First-principles data

3-layer stack of α-In2Se3 (fourfold side down) in AbBcA CbBaC AbBcA stacking, sites labeled bottom to top, uppercase for anions and lowercase for cations by LDA (remark: not checked against measurements; rough, as the gap is nearly or fully closed) => electrostatic potential step (vacuum above minus below) -2500.6 mV, out-of-plane 2D polarization (positive upward) -22.141 pC/m
isolated neutral He–Ga atom pair, lowest-energy state found, with respect to the isolated atoms by scalar-relativistic Hartree-Fock (remark: not checked against measurements) => interaction energy (0.7 Å apart) 53.60 eV, interaction energy (0.8 Å apart) 33.41 eV, interaction energy (0.9 Å apart) 21.07 eV, interaction energy (1 Å apart) 13.56 eV, interaction energy (1.1 Å apart) 8.961 eV, interaction energy (1.2 Å apart) 6.094 eV
diamond-cubic Ge, point defect V_Ge, at the measured lattice, charge -3, spin 1/2, about C1 symmetry, nucleus: Ge with 4 Ge at 2.46 to 2.52 Å, 5.63 Å from the atom with the most spin by DD-PBE0 on HSE06 geometries (remark: probably depends on the cell's size; sensitive to the k-mesh; the isotropic part lacks core polarization) => isotropic ⁷³Ge hyperfine coupling a -5.90 MHz, axial ⁷³Ge hyperfine coupling b (A∥ = a + 2b) -0.93 MHz
GaS (monolayer, free-standing), defect: V_S by r2SCAN+rVV10 (remark: not checked against measurements) => formation energy when neutral (from α-S) 3.02 eV, formation energy when neutral (Ga-rich) 1.56 eV, formation energy when neutral (S-rich) 3.02 eV
Ru6/Mo(110), lowest-energy 2D structure, lying flat by r2SCAN+rVV10 => shortest Ru-Ru distance within the cluster 2.79 Å, shortest distance to a surface Mo atom 2.34 Å, net Bader charge on the cluster -3.24 e, net Hirshfeld spin moment on the cluster 0.0 μB, adhesion energy against the free cluster frozen in this shape (positive if bound) 30.52 eV
monoclinic HfO2 in #14, C_O–H_i center, on O bonded to 3 Hf at 2.08 Å on average, magnetization 0 μB per cell at charge +3 and 1 μB per cell at charge +2, not the lowest-energy form at charge +3 by HISS (remark: it has rearranged away from the named sites; one charge is never the lowest (negative U); this method missed its lab check) => transition level above valence band (+3/+2) 2.95 eV, transition level below conduction band (+3/+2) 3.63 eV
amorphous InGaZnO4, Ga atom (bonded to 5 O; 2.46 Å from the defect) at interstitial H (charge -1; as a hydroxyl; nearest metals Zn at 2.4 Å, Ga at 2.5 Å, Ga at 2.7 Å, Zn at 2.9 Å and Zn at 2.9 Å) by r2SCAN (remark: such values missed their lab check; a learned potential made the glass; it may ionize in a larger cell; metals trap two of the electrons, and in HSE06 such forms are almost never as stable as charge +1) => quadrupole coupling C_Q of ⁷¹Ga -15.4 MHz, field-gradient asymmetry η 0.76
wurtzite GaN alloyed with Nd at 4.17% of the cation sites, zero external stress, single Ga46Nd2N48 SQS cell, lowest-lying free (unconstrained) switching path found, 48-f.u. cell by PBEsol (remark: not checked against measurements) => switching barrier 103.1 meV per formula unit
the reaction cyclo[CH(SiH2)CHCHCHCH]* → cyclo[CH(SiH)CHCHCHCH]* + H* on Si-terminated C49-TiSi2(021) (axes a < c < b) by rev-vdW-DF2 (remark: not checked against measurements) => reaction energy (each species adsorbed separately) -0.43 eV
Mg-Hf co-doped h-BN-like GaN (16.7% Mg, 16.7% Hf of cation sites), constrained to be planar, 0 GPa, Ga32Mg8Hf8N48 quasirandom supercell, single configuration by LDA (remark: not checked against measurements) => energy relative to the wurtzite phase 218.6 meV per formula unit
IrAl(110) slab with one Zn atom substituted at the Ir site 2.3 Å below its Al/Ir-terminated surface by BEEF-vdW on rescaled rev-vdW-DF2 geometries (remark: the same calculation in rev-vdW-DF2 missed its lab check on pure metals) => substitution energy (Zn taken from solid Zn, Ir returned to solid Ir) 1.50 eV, segregation energy (from the like site 4.4 Å deep, negative if this site is favored) -0.57 eV
loss of the CH3C(O)CC(CH3)O ligand from adsorbed Ir(CH3C(O)CC(CH3)O)(CO)2, giving Ir(CO)2* + CH3C(O)CC(CH3)O*, on Ir(111) by r2SCAN+rVV10//rev-vdW-DF2 (remark: the same calculation in rev-vdW-DF2 missed its lab check) => activation barrier from the adsorbed reactant 0.46 eV
cubic In2O3, point defect Li_In, charge -1, spin 1/2, on the In site with 6 O at a mean 2.19 Å, about C1 symmetry, nucleus: In with 6 O at 2.11 to 2.20 Å, 2.17 Å from the atom with the most spin by r2SCAN on HSE06 geometries (remark: this charge is never the stable one) => quadrupole coupling eQVzz/h of ¹¹⁵In -141 MHz, net spin on the atom (in its Voronoi cell) -0.009 electrons
amorphous indium-gallium oxide (3:1 In:Ga), O atom (bonded to 4 In; 2.94 Å from the defect) at interstitial H (charge -1; as a hydroxyl; nearest metals In at 2.7 Å, In at 2.7 Å, In at 2.7 Å, In at 2.8 Å and In at 2.9 Å) by LAK on r2SCAN geometries (remark: such values missed their lab check; a learned potential made the glass; it may ionize in a larger cell; metals trap two of the electrons, and in HSE06 such forms are almost never as stable as charge +1) => quadrupole coupling C_Q of ¹⁷O 2.82 MHz
H-terminated Si(111), reaction Si2H6(g) + H* → SiH3* + SiH4(g) (exchange with a surface group; the molecule's Si atom gives one of its own H atoms to the leaving group, and takes the surface's) at a surface Si atom, 1.15 nm² surface cell by r2SCAN+rVV10 => lower bound on the transition state's imaginary frequency 99 cm-1
(10-10) surface of AlN with one NH2 group bound to each outermost aluminum atom and one hydrogen atom to each outermost nitrogen atom, Al atom (in AlClH2N; bonded to N and Cl, and to 2 N of the surface) of the adsorbed product of the step N-AlMeCl* + NH3 → N-AlCl(NH2)* + CH4 (earlier: AlMe2Cl monomer binds at N-H and loses Me as CH4), areal coverage of 1.08 per square nanometer by HSE06 ΔSCF on r2SCAN+rVV10 geometries (remark: its lab check passed, but had no case like this; its calibration, in a metal, may not carry over; the product may have lower forms) => core-level Al 2p3/2 binding energy (from the vacuum level of the adsorbate-free surface, calibrated to one measured line) 78.08 eV
SnO2 (P42/mnm) doped on the Sn site at an atomic ratio Sb/(Sb + Sn) = 2.08% (5.7×10²⁰ cm⁻³), periodic charge-neutral doping, pristine r2SCAN lattice constants, SOC not included by TASK on r2SCAN geometries (remark: not checked against measurements) => band velocity relative to the undoped band's (corrected for the array's band folding, at the Fermi surface) 0.99, spectral weight kept by the unfolded band (at the Fermi surface) 93 %, share of the band on Sb (at the Fermi surface) 5.8 %, share of the band on the replaced atom before doping (at the Fermi surface) 1.2 %
isolated neutral H–Sr atom pair, lowest electronic state found, head-on collision, vs. center-of-mass energy by scalar-relativistic CCSD(T) (remark: not checked against measurements) => distance of closest approach (at 3000 eV) 0.0933 Å
α-cristobalite SiO2(101) with 4.9 OCH3 per nm², recoil ejection of CH3 from the surface, COM kick to CH3 along the outward normal, E_recoil = 6.186 eV, 1 C-O bond to slab, group's C at depth 1.02 Å from topmost atom, A_cell = 1.63 nm², T = 0 K, one run by r2SCAN molecular dynamics => force pulling the CH3 back (at 6.09 fs) 4.03 eV/Å, force pulling the CH3 back (at 13.88 fs) 3.58 eV/Å, force pulling the CH3 back (at 23.36 fs) 2.66 eV/Å, force pulling the CH3 back (at 38.75 fs) 1.09 eV/Å, force pulling the CH3 back (at 65.75 fs) 0.31 eV/Å, force pulling the CH3 back (at 109.25 fs) 0.04 eV/Å
adsorbate-free α-Al2O3(0001), reaction Al* + SiF4(g) → [1 Si in Al's place, with 1 F adsorbed]* + AlF3(g) at a top Al atom (originally bonded to 3 O), 1.37 nm² surface cell by HSE06-D3(BJ)//r2SCAN+rVV10 (remark: not checked against measurements) => reaction energy of the conversion -0.77 eV
pristine W(110), reaction Hf(NMe2)4 → C8H23HfN4* + H* (by C-H scission; Hf(NMe2)4 = tetrakis(dimethylamido)hafnium) at a full inhibitor layer of 1,2,4-triazole (bound by triazole → C2H3N3*; 2.7 per nm²), 1.48 nm² supercell by r2SCAN+rVV10 (remark: not checked against measurements) => transition-state energy (relative to the separated reactants) -1.02 eV, activation barrier (from the adsorbed state) 0.28 eV, shift of the transition-state energy by the inhibitor (inhibited less uninhibited surface, each at its best site) 2.59 eV, reaction energy (from the separated reactants to the adsorbed products) -1.61 eV
Ge3≡Ge• dangling bond near the GeO2/Ge(001) interface, 0.9 Å into the Ge from interface 1, total charge 0, reaction: Ge-H + H2O → Ge-OH + H2 by HSE06 (remark: one path at one site in one model; not checked against measurements) => energy of the initial state relative to the neutral passivated site alone and H2O in the gas 0.07 eV, energy of the transition state relative to the neutral passivated site alone and H2O in the gas 1.85 eV
cyclo[CH2CHCHCHCHCH]* decomposition to C6H6* and adsorbed atomic hydrogen on the (0001) surface of ruthenium by rev-vdW-DF2 (remark: this method missed its lab check) => activation barrier from the adsorbed reactant 0.47 eV
Pt(CH3)3 on the silicon-terminated PtSi(011) surface, Miller index referred to axes b < a < c by rev-vdW-DF2 (remark: some starts fell apart, so it may be short-lived) => net Bader charge on the adsorbate -0.36 e, work function change on adsorption (one adsorbate per 1.58 nm²) -0.19 eV, highest harmonic wavenumber of the adsorbate 3061 cm-1